Calculated properties

IrAsP (P21/c), electrons by r2SCAN + SOC (remark: The undoped crystal's own electrons and holes change the coefficient by 10 μV/K or more up to 10¹⁸ per cm³ at 900 K, and the second set's often at heavier doping and lower temperature too. Those values hang on the gap, and on giving electrons and holes the same relaxation time. r2SCAN usually makes a gap too narrow. HSE06 gives these bands a gap of 1.30 eV) => Seebeck coefficient at 300 K (doping 1e+18 per cm³) -504 μV/K, Seebeck coefficient at 300 K (doping 1e+19 per cm³) -308 μV/K, Seebeck coefficient at 300 K (doping 1e+20 per cm³) -133 μV/K, Seebeck coefficient at 300 K (doping 1e+21 per cm³) -50 μV/K
Ag2SiTe2Se (Cmc21), n-type conduction by HSE06 + SOC => Seebeck coefficient at 300 K (doping 1e+18 per cm³) -264 μV/K, Seebeck coefficient at 300 K (doping 1e+19 per cm³) -101 μV/K, Seebeck coefficient at 300 K (doping 1e+20 per cm³) -66 μV/K, Seebeck coefficient at 300 K (doping 1e+21 per cm³) -42 μV/K
Cu2HgSiTeS3 (Cm), holes by r2SCAN + SOC (remark: The undoped crystal's own electrons and holes change the coefficient by 10 μV/K or more up to 10¹⁸ per cm³ at 600 K and up to 10¹⁹ at 900 K, and the second set's often at heavier doping and lower temperature too. Those values, of which some even have their sign reversed, hang on the gap, and on giving electrons and holes the same relaxation time. r2SCAN usually makes a gap too narrow. HSE06 gives these bands a gap of 1.21 eV) => Seebeck coefficient at 300 K (doping 1e+18 per cm³) 603 μV/K, Seebeck coefficient at 300 K (doping 1e+19 per cm³) 406 μV/K, Seebeck coefficient at 300 K (doping 1e+20 per cm³) 215 μV/K, Seebeck coefficient at 300 K (doping 1e+21 per cm³) 76 μV/K
PrCuPb (P63/mmc), holes by r2SCAN + SOC (remark: The undoped crystal's own electrons and holes change the coefficient by 10 μV/K or more up to 10²¹ per cm³ at 300 K, up to 10²¹ at 600 K and up to 10²¹ at 900 K, and the second set's often at heavier doping and lower temperature too. Those values, of which some even have their sign reversed, hang on the overlap, and on giving electrons and holes the same relaxation time. r2SCAN can close a real gap. In the DFT code and without spin-orbit coupling, HSE06 gives these bands no gap) => Seebeck coefficient at 300 K (doping 1e+18 per cm³) -7 μV/K, Seebeck coefficient at 300 K (doping 1e+19 per cm³) -7 μV/K, Seebeck coefficient at 300 K (doping 1e+20 per cm³) -7 μV/K, Seebeck coefficient at 300 K (doping 1e+21 per cm³) -5 μV/K
monoclinic Sc2O3, n-type conduction by HSE06 + SOC => Seebeck coefficient at 300 K (doping 1e+18 per cm³) -560 μV/K, Seebeck coefficient at 300 K (doping 1e+19 per cm³) -364 μV/K, Seebeck coefficient at 300 K (doping 1e+20 per cm³) -181 μV/K, Seebeck coefficient at 300 K (doping 1e+21 per cm³) -72 μV/K
beta-ZnB4O7, holes by HSE06 + SOC => Seebeck coefficient at 300 K (doping 1e+18 per cm³) 602 μV/K, Seebeck coefficient at 300 K (doping 1e+19 per cm³) 405 μV/K, Seebeck coefficient at 300 K (doping 1e+20 per cm³) 214 μV/K, Seebeck coefficient at 300 K (doping 1e+21 per cm³) 66 μV/K
MgAlON (Pca21), n-type conduction by r2SCAN + SOC => Seebeck coefficient at 300 K (doping 1e+18 per cm³) -352 μV/K, Seebeck coefficient at 300 K (doping 1e+19 per cm³) -168 μV/K, Seebeck coefficient at 300 K (doping 1e+20 per cm³) -48 μV/K
Li2PdF6 (P42/mnm), holes by r2SCAN + SOC (remark: The holes are so heavy that they may hop rather than move in bands, which the calculation assumes) => Seebeck coefficient at 300 K (doping 1e+18 per cm³) 787 μV/K, Seebeck coefficient at 300 K (doping 1e+19 per cm³) 589 μV/K, Seebeck coefficient at 300 K (doping 1e+20 per cm³) 390 μV/K, Seebeck coefficient at 300 K (doping 1e+21 per cm³) 194 μV/K